When VLuPO in Pmma (biaxially strained by +1% in the (100) plane) is calculated with HSE, the volume is 17.4 Å3/atom.